Simulation summary

PBEsol ΔSCF on r2SCAN+rVV10 geometries run on clean (0001) surface of ruthenium, surface Ru atom (bonded to 9 Ru, and to C of the adsorbate; 0.1 Å above the adsorbate-free surface's top heavy atom; one of 2 alike) beside the adsorbed product of the step W(CO)5* → W(CO)4* + CO* (earlier: W(CO)6 dissociates at its bond to CO), surface concentration Γ = 0.99 nm⁻² (remark: its lab check passed, but had no case like this; the product may have lower forms) finished: Ru 3d5/2 XPS peak position on a Fermi-referenced binding-energy scale calibrated with one measured line = 279.85 eV, XPS chemical shift of Ru 3d5/2 from the substrate component = -0.14 eV